Simulation summary

When an O atom (bonded to 1 In and 2 Ga; 2.76 Å from the defect) (the lower in coupling of 2 such) at an O vacancy holding one H (charge +1; as H on metal; the missing O was bonded to 2 In, 1 Ga and 1 Zn; nearest metals Ga at 1.7 Å, Zn at 2.0 Å, In at 2.6 Å, In at 2.9 Å and Ga at 3.2 Å) in low-density amorphous structure of InGaZnO4 at 5.53 grams per cubic centimetre is calculated with r2SCAN (remark: such values missed their lab check; a learned potential made the glass), the ¹⁷O quadrupolar coupling constant C_Q is 5.61 MHz and the EFG tensor asymmetry is 0.59.
We ran r2SCAN+rVV10 on the etch step (*O)3Si(OH) + HF(g) + MeOH(g) → (*O)3SiF + CH3OH(g) + H2O(g) (HF replacing OH, with MeOH as the proton's relay) on amorphous SiO2 with 4.1 OH per nm² (at a site where one Si atom starts bonded to O at 1.59, O at 1.61, O at 1.64, O at 1.65 Å, 1.45 nm² cell) (remark: not checked against measurements; a better way to the gas may need less; one patch of a glass that a learned potential made; one site of one small amorphous model; the surface is metastable, as it has a lower form) and found that its total desorption energy of both gaseous products is 0.90 eV.